DFT results

DFT-r2SCAN run on Sn4Cu2Y3 in C2/m, No. 12 finished: unscreened plasma energy of the conduction electrons = 3.09 eV, smallest principal value of unscreened ħω_p = 2.52 eV, lowest plasmon energy ħω_pl = 13.78 eV, solar absorptance of an opaque sample = 48 %, daylight transmittance of a 10 nm film = 23 %, bandwidth of hyperbolic dispersion = 0.00 eV